DFT results

| formula | symmetry | method | V/N [Å3/atom] |
|---|---|---|---|
| Sr2MgRh4Bi3 | P-4m2 | DFT (r2SCAN) | 23.0 |